beta-Ga$_{2}$O$_{3}$, bromine atom occupying an oxygen lattice site (BrO), O site, CN = 3 (Ga), d$_{avg}$ = 1.91 Å, M = 0 μB (q = +3), 1 μB (q = +2) by HSE06 (remark: one charge is never the lowest (negative U); such energies were too low in their lab check) -> vertical luminescence energy for conduction-band electron capture, initial defect charge +3 0.97 eV